Computed values

r2SCAN+rVV10+SOC predicts that an isolated sheet of HfSnPtS$_{6}$ in P312, trigonal (N = 2 layers) has a cleavage energy E$_{cl}$ of 0.27 J/m2.

TM predicts that the (0001) surface of HfPd3 in R-3m (18.3 Å film) (remark: doubtful) has a vacuum work function of 4.89 eV.

DFT-HSE06 gives the (11-20) surface of SrMgSe2 in R-3m (10.3 Å film) an average nearest-neighbour interatomic distance of 2.745 Å, a separation of the film's two opposite outermost atomic planes of 8.564 Å and a closest atom–atom distance of 2.570 Å.

r2SCAN+rVV10 gives neutral interstitial manganese (Mn$_\text{i}$) in Rb$_{2}$MgMnF$_{6}$ in P4/mmm, tetragonal (30-atom simulation cell) (remark: not the ground state) a net μ$_{spin}$ per cell of 18 μ_B and a maximum spin magnetic moment on a single atom of 4.402 μ_B.

DFT-r2SCAN predicts that the (100) surface plane of Pd$_{8}$SbP$_{2}$ in C2/m, monoclinic (7.1 Å thick) has a calculated E$_{g}$ of 0.00 eV.

DFT-PBEsol predicts that the (10$\bar{1}$0) surface plane of Ru$_{5}$Ir in P$\bar{6}$2m, hexagonal (8.1 Å thick) has a calculated E$_{g}$ of 0.00 eV.

DFT-HSE06 gives Zr$_{6}$CN in P$\bar{3}$1c, trigonal a density of states within about 0.4 eV of the Fermi energy of 0.645 states/eV per atom.

DFT-PBEsol gives the (001) surface plane of Ni$_{3}$Si$_{4}$ in C2/m, monoclinic (13.5 Å thick) a density of states within about 0.2 eV of the Fermi energy of 0.326 states/eV per atom.

r2SCAN+rVV10 gives neutral antisite selenium on the lead sublattice (Se$_\text{Pb}$) in PbCd$_{3}$SSe$_{3}$ in Pmm2, orthorhombic (32-atom simulation cell) a calculated maximum bandgap in the neighbourhood of the Fermi energy of 1.359 eV and a calculated energy of the lowest unoccupied state relative to the highest occupied state of 1.359 eV.

LAK predicts that NbWMo$_{6}$ in P4/mmm, tetragonal has a density of states within about 0.4 eV of the Fermi energy of 0.453 states/eV per atom.

DFT-r2SCAN gives a substitutional lead impurity at the antimony site (Pb$_\text{Sb}$) in Y$_{8}$Sb$_{3}$PTe$_{4}$ in R$\bar{3}$m, rhombohedral (1 out of 6) a substitutional energy of 1.20 eV.

DFT (LDA) predicts that a substitutional cadmium impurity at the silver site (Cd$_\text{Ag}$) in alpha-AgAlO$_{2}$ (1 out of 7) (remark: doubtful: it includes the strain energy of another functional's geometry) has a substitutional energy of 0.26 eV.